Calculated properties

Calculations on SiTeI (space group C2/m) with r2SCAN+rVV10 yield an energy offset between the first and second valence bands of 0.39 eV.
Calculations on MgFe₂ (space group P6₃/mmc) with r²SCAN yield a width of the energy range where the principal components of Re ε differ in sign of 0.00 eV and a mean interband ε″ (800–2500 nm) of 33.
Calculations on calciotantite (CaTa₄O₁₁) with r²SCAN yield an electron density-of-states effective mass of 13 m0, an effective conduction band density of states (300 K) of 1.2e+21 cm⁻³, a spacing of the two lowest CBs of 0.00 eV, a m_h* of 3.2 m0, a density of states effective mass of holes of 3.7 m0 and an effective density of states in the valence band at 300 K of 1.8e+20 cm⁻³.
With r2SCAN+rVV10, we obtain for BaLaAsO (space group Pmc2₁) an As 4s electron count per atom (filled states) of 1.7, a centroid of the occupied As 4s PDOS (E_VBM = 0) of -9.18 eV, an As 4p electron count per atom (filled states) of 4.3, a centroid of the occupied As 4p PDOS (E_VBM = 0) of -1.16 eV, an O 2p electron count per atom (filled states) of 4.9 and a centroid of the occupied O 2p PDOS (E_VBM = 0) of -3.38 eV.
Calculations on C₅H₅NOS (space group Pna2₁) with r2SCAN+rVV10 yield a ΔH_f of -0.12 eV per atom.
Calculations on YP₅O₁₄ (space group Pnma) with r²SCAN yield a pressure coefficient of the band gap dE_g/dP of 54.3 meV/GPa, a computed volume deformation potential of the band gap a_V of -3.73 eV, a computed hydrostatic deformation potential of the lowest direct gap (dE/d ln V) of -3.73 eV and a bulk modulus of 68.8 GPa.
With r²SCAN, we obtain for YZr₅ (space group Amm2) an unscreened plasma frequency of 2.87 eV, an RMS Fermi velocity of 3.45 ×10⁵ m/s, a ρ_0λ product of 22.8 ×10⁻¹⁶ Ω m², a smallest intraband plasma frequency of 2.41 eV, a largest principal plasma frequency of 3.45 eV and a ρλ product along the best axis of 16.6 ×10⁻¹⁶ Ω m².
Calculations on SrCaAsI (space group R3m) with r2SCAN+rVV10 yield an unsigned quadrupole coupling constant (QCC) of Ca of 2.00 MHz, a highest Ca NQR frequency of 0.429 MHz, an electric field gradient (EFG) V_zz at arsenic nuclei of 3.27 ×10²¹ V/m², an arsenic electric field gradient (EFG) asymmetry parameter of 0.00, an unsigned quadrupole coupling constant (QCC) of As of 24.6 MHz and a highest As NQR frequency of 12.3 MHz.
With r²SCAN, we obtain for YRuPd₂Ga₄ (space group R3̄m) a partial DOS of Y 4d states at E_F per eV and Y atom of 0.61, a partial DOS of Ru 4d states at E_F per eV and Ru atom of 0.84, a partial DOS of Pd 4d states at E_F per eV and Pd atom of 0.24, a partial DOS of Ga 4s states at E_F per eV and Ga atom of 0.037 and a partial DOS of Ga 4p states at E_F per eV and Ga atom of 0.28.
With r²SCAN, we obtain for MgRuPtAl (space group F4̄3m) a shortest Mg–Pt distance of 2.64 Å, a shortest Mg–Ru distance of 2.64 Å and a shortest Ru–Al distance of 2.64 Å.
With r2SCAN + SOC, we obtain for C₁₂H₆N₄O₂S (space group P1̄) a r2SCAN E_g w/ SOC of 1.62 eV.
Calculations on Cs2NaPuF6 (space group Fm-3m) with r²SCAN yield a magnetization M of 0.50 μB per atom.
With r²SCAN, we obtain for Fr₂NaTlF₆ (space group Fm3̄m) a computed energy band gap of 4.27 eV.
Calculations on AgSb(SO₄)₂ (space group R3̄) with r²SCAN yield an electric field gradient (EFG) V_zz at sulfur nuclei of -3.13 ×10²¹ V/m², a sulfur electric field gradient (EFG) asymmetry parameter of 0.00, an unsigned quadrupole coupling constant (QCC) of S of 5.25 MHz and a highest S NQR frequency of 2.62 MHz.
With r2SCAN+U, we obtain for Ba₂MnRhO₆ (space group Fm3̄m) a ΔH_f of -2.14 eV per atom.
With r2SCAN+rVV10, we obtain for KAg₂IrBr₈ (space group P1̄) a mean net atomic charge of K from Bader analysis of 0.83 e, a mean net atomic charge of Ag from Bader analysis of 0.60 e, a mean net atomic charge of Ir from Bader analysis of 0.73 e and a mean net atomic charge of Br from Bader analysis of -0.35 e.